Calculated properties

| compound | symmetry | case | functional | result |
|---|---|---|---|---|
| SrSm2Al2O7 | I4/mmm | - | r2SCAN meta-GGA | mean atomic volume 11.4 Å³ per atom |
| Mn3O4 | Pbcm | - | PBEsol+DMFT at 600 K, paramagnetic | maximum root-mean-square z component of the instantaneous local moment in DMFT 4.85 μ_B; maximum single-axis long-lived local moment of the paramagnetic phase from DMFT 4.83 μ_B; calculated paramagnetic-phase band gap from dynamical mean-field theory 2.0 eV |
| Cu2ZnSnSe2S2 | Fmm2 | - | r2SCAN meta-GGA | mean atomic volume 21.4 Å³ per atom |
| ZrCoSn | P-62m | double counting: fixed, kelvin: 600 | r2SCAN+DMFT at 600 K with a fixed double counting | magnetic-ion character at the poorer band edge in DMFT, set to 0 if gapless or if a wide band determines the gap 0.00 % |
| K3Cu3As2 | R-3m | - | r2SCAN+rVV10 | bulk modulus K 30 GPa |
| Fe4CoGa | P3m1 | double counting: fixed, bands: pbesol, kelvin: 600 | PBEsol+DMFT at 600 K with a fixed double counting | magnetic-ion character at the poorer band edge in DMFT, set to 0 if gapless or if a wide band determines the gap 0.00 %; average long-lived magnetic moment of the Fe atoms from DMFT 1.83 μ_B |
| Ba3Al2N4 | Pnna | - | r2SCAN meta-GGA | enthalpy of formation -1.12 eV per atom |
| OsSbTe | P21/c | - | derived from DFT (r2SCAN) | starting DFT (r2SCAN) gap for G0W0 0.96 eV |
| Rh3In | Pm-3m | - | r2SCAN meta-GGA | enthalpy of formation -0.17 eV per atom |
| BaSrMgAs2 | Cmc21 | - | diffusion Monte Carlo on cohesion (with LDA's fixed nodes, against r2SCAN+rVV10) | DMC correction to the cohesive energy -0.27 eV per atom |
| Tl2HgSnS4 | I-42m | - | r2SCAN meta-GGA | modulus of rigidity (G) 11 GPa; Young's modulus of elasticity 28 GPa |
| Mg3PtAg2 | P-3m1 | - | r2SCAN meta-GGA | enthalpy of formation -0.45 eV per atom |